Calculations on LiTl₂O₂F₃ [P3̄m1] with r²SCAN with spin-orbit coupling yield a r2SCAN spin splitting at the valence band maximum of 0.000 meV, a valence-band-edge Rashba constant calculated with r²SCAN of 0.00 eV Å, a CBM spin splitting (r2SCAN) of 0.000 meV, a Rashba parameter at the conduction band minimum (r2SCAN) of 0.00 eV Å and a ΔE_valley (VBM, r2SCAN) of 0.000 meV.
Calculations on palladium bismuth sulfide (Pd₃Bi₂S₂) [I2₁3] with r²SCAN+rVV10 yield a heat of formation of -0.40 eV/atom.
With r²SCAN+rVV10, we obtain for orthorhombic CaBr₂ a net magnetic moment μ of 0.00 Bohr magnetons per atom.
With HSEsol, we obtain for Nowotny–Juza LiZnP a heat of formation of -0.64 eV/atom.
With r²SCAN with spin-orbit coupling, self-consistent, we obtain for tantalum manganese germanide (TaMnGe) [Pnma] a MAE per unit volume K in r2SCAN with self-consistent spin-orbit coupling of 1.46 MJ/m³ and an E_MCA per magnetic atom (self-consistent r2SCAN+SOC) of 0.403 meV.
With r²SCAN, we obtain for Li2CaCO4 [I-42m] a net magnetic moment μ of 0.00 Bohr magnetons per atom.
With r²SCAN, we obtain for RbFe2F6 [Pnma] a calculated band gap of 0.00 eV.
Calculations on lead mercury chloride (Pb₂HgCl₆) [P6̄2m] with r²SCAN+rVV10 yield a net magnetic moment μ of 0.00 Bohr magnetons per atom.